Simulation summary

- CuCsPSe3 in #14: r2SCAN density 4.41 g/cm3, E_coh per atom 3.24 eV per atom
- Sn3CrGaZn7ON11 in #31: MS2 density 6.15 g/cm3
- TiBi8F6 in #1: r2SCAN density 7.76 g/cm3, formation energy ΔE_cp relative to the most competing phases 75 meV per atom, E_coh per atom 3.49 eV per atom
- NiRhIn2 in P4/mmm: r2SCAN+rVV10 density 10.40 g/cm3, formation energy ΔE_cp relative to the most competing phases 59 meV per atom, E_coh per atom 4.32 eV per atom, density of states at the Fermi level 0.49 per eV per atom
- ScC6As in #186: r2SCAN density 2.12 g/cm3, formation energy ΔE_cp relative to the most competing phases 1151 meV per atom, E_coh per atom 5.82 eV per atom
- TiMo4N3 in P21/m: r2SCAN density 8.61 g/cm3, E_coh per atom 5.91 eV per atom, density of states at the Fermi level 0.468 per eV per atom
- Ta3N2 in P63/mmc: r2SCAN+rVV10 density 15.48 g/cm3, formation energy ΔE_cp relative to the most competing phases 143 meV per atom, E_coh per atom 8.01 eV per atom, density of states at the Fermi level 0.26 per eV per atom
- AlBeAsTe in #160: r2SCAN density 4.34 g/cm3
- IrBa6O2 in #15: r2SCAN+rVV10 density 4.54 g/cm3, formation energy ΔE_cp relative to the most competing phases 83 meV per atom, E_coh per atom 4.24 eV per atom, density of states at the Fermi level 0.46 per eV per atom
- InAs2Se2 in R-3m: rev-vdW-DF2 density 6.07 g/cm3, formation energy ΔE_cp relative to the most competing phases 56 meV per atom, density of states at the Fermi level 0.46 per eV per atom
- MoBS3 in #164: r2SCAN+rVV10 density 4.14 g/cm3, formation energy ΔE_cp relative to the most competing phases 13 meV per atom, E_coh per atom 5.08 eV per atom
- SnCd2Te3 in #160: r2SCAN density 5.76 g/cm3, formation energy ΔE_cp relative to the most competing phases 30 meV per atom, E_coh per atom 2.47 eV per atom
- moly disilicide in #194: r2SCAN+D4 density 5.49 g/cm3, formation energy ΔE_cp relative to the most competing phases 344 meV per atom, density of states at the Fermi level 0.14 per eV per atom; vs measured: MoSi2 (I4/mmm): density 6.27 g/cm³
- LiAsP2O7 in C2: r2SCAN density 3.39 g/cm3, formation energy ΔE_cp relative to the most competing phases 76 meV per atom, E_coh per atom 4.89 eV per atom
- Be2Zr2C3 in #166: r2SCAN density 5.35 g/cm3, formation energy ΔE_cp relative to the most competing phases 60 meV per atom, E_coh per atom 6.61 eV per atom, density of states at the Fermi level 0.09 per eV per atom
- chalcopyrite cadmium silicon diarsenide: r2SCAN+rVV10 density 5.09 g/cm3, formation energy ΔE_cp relative to the most competing phases -49 meV per atom, E_coh per atom 3.26 eV per atom; vs measured: density 5.12 g/cm³ (chalcopyrite, from lattice constants)
- V2GaKO7 in #4: r2SCAN+U density 2.75 g/cm3, formation energy ΔE_cp relative to the most competing phases 21 meV per atom
- BiSc2Te in #57: r2SCAN+rVV10 density 6.71 g/cm3, formation energy ΔE_cp relative to the most competing phases -16 meV per atom, E_coh per atom 4.50 eV per atom, density of states at the Fermi level 0.49 per eV per atom
- VCo2Sb in #225: r2SCAN density 9.00 g/cm3, formation energy ΔE_cp relative to the most competing phases 141 meV per atom, E_coh per atom 4.21 eV per atom, density of states at the Fermi level 0.63 per eV per atom
- TaHfN2 in #194: r2SCAN density 14.57 g/cm3, formation energy ΔE_cp relative to the most competing phases 169 meV per atom, E_coh per atom 7.45 eV per atom, density of states at the Fermi level 0.45 per eV per atom
- In2MoZr2Ca in #123: PBEsol density 6.89 g/cm3, formation energy ΔE_cp relative to the most competing phases 46 meV per atom, density of states at the Fermi level 0.74 per eV per atom
- bismuth scandium oxide in #148: r2SCAN density 7.28 g/cm3, formation energy ΔE_cp relative to the most competing phases 93 meV per atom, E_coh per atom 5.44 eV per atom
- ruthenium monosilicide in #62: r2SCAN density 7.99 g/cm3, formation energy ΔE_cp relative to the most competing phases 83 meV per atom, E_coh per atom 6.06 eV per atom, density of states at the Fermi level 0.64 per eV per atom; vs measured: RuSi (cubic): density 8.246 g/cm³
- NiV4B4 in #12: r2SCAN density 6.17 g/cm3, formation energy ΔE_cp relative to the most competing phases 44 meV per atom, E_coh per atom 6.12 eV per atom, density of states at the Fermi level 0.53 per eV per atom
- layered lithium cobaltate: r2SCAN density 5.12 g/cm3, formation energy ΔE_cp relative to the most competing phases -52 meV per atom, E_coh per atom 4.75 eV per atom; vs measured: density 5.1 g/cm³ (α-NaFeO2 type, theoretical (X-ray) density)
- PbAs2Te4 in #15: r2SCAN+rVV10 density 6.38 g/cm3, formation energy ΔE_cp relative to the most competing phases 35 meV per atom, E_coh per atom 2.86 eV per atom
- delafossite AgAlO2 in R-3m: r2SCAN density 6.29 g/cm3, formation energy ΔE_cp relative to the most competing phases -59 meV per atom, E_coh per atom 5.22 eV per atom
- Sn2SrSb2 in #166: r2SCAN density 5.75 g/cm3, formation energy ΔE_cp relative to the most competing phases 2 meV per atom, density of states at the Fermi level 0.03 per eV per atom
- La3AlCrTe7 in P63: r2SCAN density 5.99 g/cm3, formation energy ΔE_cp relative to the most competing phases 3 meV per atom, E_coh per atom 4.26 eV per atom, density of states at the Fermi level 0.11 per eV per atom
- ordered Rb0.5Na0.5AlC2N4 in #18: r2SCANh density 2.80 g/cm3, formation energy ΔE_cp relative to the most competing phases 44 meV per atom
- GaSr2GeO6 in #225: r2SCAN+rVV10 density 6.04 g/cm3, formation energy ΔE_cp relative to the most competing phases 91 meV per atom, E_coh per atom 5.24 eV per atom, density of states at the Fermi level 0.36 per eV per atom
- indium(III) nitride in #223: r2SCAN density 5.60 g/cm3, formation energy ΔE_cp relative to the most competing phases 143 meV per atom, E_coh per atom 3.55 eV per atom; vs measured: InN (P63mc): cohesive energy 3.86 eV per atom (heats of formation); InN (wurtzite, P63mc): density 6810 kg/m³, or 6.81 g/cm³ (300 K)